Computed values

We ran r²SCAN+rVV10 shifted to the HSE06 gap on Li2NpPuBr8 (space group P-1) and found that its index of refraction at 41° to the a-axis for a wavelength of 589 nm is 1.84, its principal refractive index at 589 nm (47° from b) is 1.92 and its index of refraction at 589 nm for light polarized 16° from the c-axis is 1.99.
We ran r²SCAN on Ag3AuSe3 (space group P-1) and found that its ΔH_f is -0.04 eV per atom.
When Cu4Si4Tb3 (space group Immm) is calculated with r²SCAN, the L* is 74, the colour parameter a* is 2, the colour coordinate b* is -1 and the C* value in CIELAB color space is 2.
We ran r²SCAN on B6RuTb2 (space group Pbam) and found that its spectral reflectance R(λ) at 450 nm is 45 %, its spectral reflectance R(λ) at 550 nm is 48 %, its spectral reflectance R(λ) at 633 nm is 47 % and its spectral reflectance R(λ) at 650 nm is 47 %.
We ran r²SCAN on NbNiRhRu (space group Pmmm) and found that its closest Nb–Ru contact distance is 2.65 Å and its closest Ni–Rh contact distance is 2.65 Å.
We ran HSE on CsF11Sb2 (space group P21/c) and found that its computed smallest valence-to-conduction band separation at the same k-point is 7.19 eV, its computed band-gap energy (incl. SOC) is 7.19 eV and its computed direct band gap with SOC is 7.19 eV.
We ran r²SCAN on YPt2Cu2 (space group I4/mmm) and found that its modulus of elasticity in shear is 34.1 GPa, its Young's modulus E is 94.6 GPa, its transverse contraction ratio is 0.39, its calculated density is 11.7 g/cm³, its modulus of hydrostatic compression is 138 GPa and its universal elastic anisotropy index is 0.30.
When rhombohedral lacunar spinel GaMo4Se8 is calculated with HSE, the magnitude of the largest Mo magnetic moment within atomic spheres is 0.21 μB.
We ran r²SCAN on Sr2MgZn4Si3 (space group P-4m2) and found that its volume-normalized absorption cross section of a small nanosphere in water (400–700 nm) is 11 μm²/μm³ and its volume-normalized absorption cross section of a small nanosphere in water (700–1350 nm) is 6.0 μm²/μm³.
We ran r²SCAN+rVV10 on C12H12Cl3NO2 (space group P-1) and found that its cell volume per atom is 10.3 Å3/atom.
We ran r²SCAN on Pt2RhZn8 (space group Immm) and found that its ε_2^inter(0.5 eV) is 66, its ε_2^inter(0.75 eV) is 39, its ε_2^inter(1 eV) is 20, its ε_2^inter(1.25 eV) is 19, its ε_2^inter(1.5 eV) is 18 and its ε_2^inter(2 eV) is 15.
When Ag2BaIn3 (space group Cmcm) is calculated with r²SCAN, the real permittivity ε′ at 633 nm is -4.5 and the optical dielectric constant (imaginary part, 633 nm) is 26.